r2SCAN gives SrB2S4 (space group P21/c) a self-trapped hole level depth of 0.48 eV and a self-trapped hole (STH) binding energy of 0.11 eV.

HSE06 predicts that the cerium hafnium oxide CeHf7O16 (space group P1, No. 1) has a theoretical band gap of 3.85 eV.

r2SCAN gives a (210) slab of Co-Ti-Sn compound Co2TiSn (space group P4/mmm, No. 123) a surface energy σ of 1.70 J m⁻².

r2SCAN predicts that the (20-21) hexagonal Sc3In surface (space group P6_3/mmc, No. 194) has an electron work function of 3.60 eV.

As measured, Ta2C (P-3m1) has a formation enthalpy of -48.5 kcal/mol, or -0.701 eV/atom (298 K). PBEsol predicts that alpha-ditantalum carbide (space group P-3m1, No. 164) has a formation energy per atom of -0.66 eV per atom.

r2SCAN gives CaZn2(PO4)2 (space group P-1) a formation energy per atom of -2.49 eV per atom.

r2SCAN gives Ti2CS (space group P6_3/mmc, No. 194) a magnetic moment of 0.00 μB/atom.

r2SCAN gives neutral V_{Ga} in calcium gallium arsenide Ca3GaAs3 (space group Pnma, No. 62) (remark: unsure) a total magnetic moment change ΔM upon vacancy formation of 0.00 μB.

the study of a defect (r2SCAN, against HSE06's band edges) predicts that H_{i} in BeCdGe2As4 (space group I-4, No. 82) has a defect formation energy (DFE) with EF at the center of the band gap, under defect-favoring growth conditions of 1.81 eV.

r2SCAN predicts that barium orthothiosilicate (space group P2_1/m, No. 11) has a V/N of 27.3 Å³/atom.

r2SCAN+rVV10 predicts that the (112) surface of Hf2In (space group I4/mcm) has an electron work function of 4.03 eV.

r2SCAN, at 300 K with vibrations gives V4SiC2 (space group Cmcm, No. 63) an equilibrium volume at room temperature (r2SCAN + phonons) of 10.96 Å³/atom.

r2SCAN predicts that a (105) slab of Fe-Pt compound Fe5Pt4 (space group I4/mmm, No. 139) has a surface energy σ of 2.13 J m⁻².

r2SCAN+U gives the titanium vanadium oxide Ti2VO4 (space group P-1, No. 2) a compression modulus of 148 GPa.

r2SCAN gives Sr3Zn2Sb4 (space group C2/m) a surface energy for the energetically favored orientation and termination of 0.36 J m⁻².

r2SCAN gives the strontium yttrium oxide SrY2O (space group R-3m, No. 166) a magnetic moment of 0.00 μB/atom.

r2SCAN gives Bi8VSi7O28 (space group P1, No. 1) (remark: the magnetic order is undecided) a largest atomic magnetic moment of 0.70 μB, a magnetisation μ0M of 0.02 T and an energy of the lowest non-ferromagnetic order relative to the ferromagnetic state of 0.0 meV per magnetic atom.

r2SCAN predicts that a (021) slab of bismuth molybdenum oxide BiMoO4 (space group Cmcm, No. 63) has a surface energy σ of 0.90 J m⁻².

r2SCAN gives the Fe-Co compound Fe11Co5 (space group P4/mmm, No. 123) a shear modulus G of 110 GPa and an elastic modulus of 278 GPa.

r2SCAN gives a (001) slab of thallium tin antimonide Tl2SnSb (space group P4mm, No. 99) a surface energy σ of 0.16 J m⁻².

r2SCAN predicts that the (0001) surface of HfAl4C4 (space group P-3m1) has a surface energy σ of 1.19 J m⁻².

r2SCAN+rVV10 predicts that Lu6UO12 (space group R-3) has an elongation of the Wulff shape of 1, a flatness of the Wulff polyhedron of 1.24, a Wulff area ratio A_{hkl}/A_total for the dominant form of 47 %, a surface energy weighted by Wulff facet area fractions of 1.377 J m⁻², an E_f of a 5 nm nanoparticle of -3.696 eV per atom and a sphericity of the Wulff shape of 0.88.

r2SCAN predicts that a (0001) slab of rubidium platinum sulfide RbPt2S3 (space group R-3m, No. 166) has a surface energy σ of 0.16 J m⁻².

r2SCAN predicts that the Ti-Ni-Zn compound Ti3Ni2Zn3 (space group P4/mmm, No. 123) has a ρ of 6.73 g/cc, an energy above the lowest-energy combination of other phases of 102 meV per atom, a cohesive energy Ec of 3.73 eV per atom and a density of states at the Fermi energy of 0.62 per eV per atom.